Simulation summary

the reaction HI* → H* + I* on Si-terminated NbSi2(10-12) precovered with 5.2 I per nm², 1.53 nm² cell by r2SCAN+rVV10//rev-vdW-DF2 (remark: not checked against measurements) -> ΔE of reaction with adsorbates at infinite separation -1.20 eV
interstitially incorporated Mg in amorphous Zr41Si11N48, initial guess: largest voids, structure relaxed, mean across sites by RPBE on r2SCAN geometries (remark: the same calculation in r2SCAN missed its lab check; a learned potential made the glass; other atoms move most in some hops; some hops don't start from their lowest state; the glass settled further at some sites; single hops understate the barrier to diffusion) -> Em of the easiest single hop 0.96 eV, solution energy at the saddle point of the lowest-barrier hop, relative to bulk Mg 1.31 eV
MoOCl4 adsorbed on Si-terminated tetragonal MoSi2(112) precovered with 5.6 I per nm², 1.24 nm² cell by rev-vdW-DF2 (remark: the search may have missed a lower arrangement of the layer; a rough estimate, and no saddle; the path's top lies elsewhere) -> ΔE_pen of the molecule through the layer, relative to the free gas-phase molecule 0.43 eV
amorphous oxide of In and Ga in the atomic ratio 3:1, O atom (bonded to 3 In and 1 Ga; 3.03 Å from the defect) at an O vacancy (charge 0; the missing O was bonded to 4 In; nearest metals In at 1.7 Å, In at 2.3 Å, In at 2.6 Å, In at 2.7 Å and Ga at 2.9 Å) by LAK on r2SCAN geometries (remark: such values missed their lab check; a learned potential made the glass; it may ionize in a larger cell) -> C_Q(¹⁷O) 1.77 MHz
amorphous multicomponent oxide with In, Ga and Zn cations in a mole ratio of 1:1:2, Ga atom (bonded to 4 O; 3.80 Å from the defect) at an O vacancy with one H 3.4 Å away (charge -1; as H on metal; the missing O was bonded to 1 Ga and 3 Zn; the metals nearest to the vacant site are Zn at 1.5 Å, Ga at 1.6 Å, Zn at 2.8 Å, Zn at 3.3 Å and Zn at 3.4 Å) by DFT-r2SCAN (remark: such values missed their lab check; a learned potential made the glass; metals trap two of the electrons, and in HSE06 such forms are almost never as stable as charge +1) -> ⁷¹Ga C_Q 20.1 MHz, asymmetry parameter η of the electric field gradient tensor 0.88
tantalum mononitride [P-6m2], tin diffusing by the vacancy mechanism, N sublattice, paired with V_N, rich limits at the elemental references or the onset of spontaneous vacancy formation, other compounds not considered by optB86b-vdW on r2SCAN geometries (remark: the same calculation in r2SCAN missed its lab check; may not be converged with the cell's size; a structure wasn't relaxed in its final electronic state; diffusion in real samples may be far faster) -> diffusion activation energy at the equilibrium vacancy concentration under Ta-rich conditions 6.07 eV, diffusion activation energy at the equilibrium vacancy concentration under N-rich conditions 8.74 eV
Pt(111)/monoclinic HfO2(010)/Pt(111) stack, O atom (bonded to 3 Hf at 1.99 to 2.16 Å; 2.7 Å from the defect's centre; 4.4 Å into the monoclinic HfO2(010) from the electrode's outer plane) at H on O's site (1.7 Å into the monoclinic HfO2(010) from the electrode's outer plane) in a stack by DFT-r2SCAN (remark: one small model of the interface) -> ground-state atoms-in-molecules (AIM) charge on O -1.32 e, on-site electron population difference, core-hole state minus ground state, in bands within ~1 eV of EF 0.00
vapor-phase ligand metathesis of Pt(CH3)2F4 with Al(CH3)3 giving Pt(CH3)3F3 and Al(CH3)2F by PBE0-D3(BJ)//ωB97X-D3(BJ) (remark: not checked against measurements) -> H(TS) − H(separated reactants) at 298 K on the singlet (S = 0) surface 31.8 kJ/mol
hexagonal La2O3 [P-3m1], Zr on La's site next to a vacancy of O, charge +3, on the O site with 4 La at 2.37 to 2.45 Å by DFT-r2SCAN -> q_Bader(La) averaged over 3 atoms 4.7 Å from the defect center 2.11 e
OH-terminated Si(111) (one OH per top Si) with 2.6 OH per nm² replaced by F, reaction OH(surface) + 1/2 F2(g) → F(surface) + 1/2 O2(g) + 1/2 H2(g), 1.15 nm² surface cell by rev-vdW-DF2//r2SCAN+rVV10 (remark: r2SCAN+rVV10 missed its lab check on metals) -> integral reaction energy at this coverage, averaged from zero coverage -0.59 eV
wurtzite aluminum nitride, iridium-for-aluminum substitution, charge -2, spin 1, about C3v symmetry, nucleus: N with 3 Al at 1.84 Å and 1 Ir at 2.03 Å, 2.03 Å from the atom with the most spin by PBEsol on HSE06 geometries -> isotropic part of the nitrogen-14 hyperfine tensor 0.36 MHz, axial part b of the ¹⁴N hyperfine interaction (A∥ = a_iso + 2b) -1.86 MHz, ¹⁴N quadrupole coupling constant e²qQ/h 1.38 MHz, N↑ − N↓ in the atom's Voronoi cell 0.147 electrons
InGaZnO4 (amorphous, low density, 5.53 g/cm³), O atom (neighbours Zn at 1.83 Å (which has 3 O), Ga at 1.84 Å (4 O), In at 2.15 Å (6 O); 3.07 Å from the defect) at an O vacancy (charge +2; the missing O was bonded to 1 Ga and 3 Zn; nearest metals Ga at 2.3 Å, Zn at 2.6 Å, Zn at 3.1 Å, Zn at 3.5 Å and Ga at 3.6 Å) by r2SCAN with half a core hole (remark: such values missed their lab check; a learned potential made the glass) -> O K-edge NEXAFS onset shift referenced to the same atom without the defect -0.88 eV, shift in the center of gravity of the O K-edge absorption relative to the same atom without the defect -0.30 eV
amorphous oxide of In and Zn in the atomic ratio 5:1, O atom (bonded to 2 In and 2 Zn; 3.30 Å from the defect) at an O vacancy holding one H (charge +1; as H on metal; the missing O was bonded to 2 In and 2 Zn; nearest metals Zn at 1.9 Å, In at 2.2 Å, In at 2.3 Å, Zn at 2.7 Å and In at 3.8 Å) by LAK on r2SCAN geometries (remark: such values missed their lab check; a learned potential made the glass) -> C_Q(¹⁷O) 1.16 MHz
amorphous oxide of Ga and Zn in the atomic ratio 1:5, Zn atom (neighbours O at 1.89, 1.90 and 1.91 Å; nearest metal Ga at 2.88 Å; 2.32 Å from the defect) at an O vacancy (charge +2; the missing O was bonded to 1 Ga and 3 Zn; nearest metals Zn at 2.3 Å, Zn at 2.4 Å, Zn at 2.5 Å, Ga at 3.1 Å and Zn at 3.4 Å) by HSE06 on r2SCAN geometries (remark: such values missed their lab check; a learned potential made the glass; includes a lasting rearrangement of the glass) -> zinc-67 quadrupolar coupling C_Q 55.6 MHz, asymmetry parameter η of the electric field gradient tensor 0.19
corundum (aluminum oxide), interstitial nickel, spin magnetic moments of 0 and 1 μB in charge states 0 and -1, respectively by HISS (remark: one charge is never the lowest (negative U); such values missed their lab check) -> E(q = 0, Req of q = -1) − E(q = 0, Req of q = 0) 2.00 eV, Huang–Rhys factor in charge state 0, starting from the geometry of charge state -1 55, effective harmonic phonon energy of the q = 0 potential energy curve in the 0/-1 configuration coordinate diagram 32 meV, effective harmonic phonon energy of the q = -1 potential energy curve in the 0/-1 configuration coordinate diagram 34 meV, luminescence band width at 0 K for capture of a hole by the defect with charge -1 0.69 eV
4H-silicon carbide, phosphorus-for-carbon substitution paired with a beryllium-for-silicon substitution, 4H polytype, charge 0, spin 1/2, on the hexagonal site of Si and the quasi-cubic site of C, about C1 symmetry, nucleus: Be with 3 C at 1.81 to 1.85 Å and 1 P at 2.12 Å, part of the defect, 2.12 Å from the atom with the most spin by r2SCAN on HSE06 geometries -> ⁹Be Fermi contact parameter -4.47 MHz, axial hyperfine constant (A∥ − a_iso)/2 of the ⁹Be nucleus -0.79 MHz, CQ(⁹Be) 1.28 MHz, N↑ − N↓ in the atom's Voronoi cell 0.049 electrons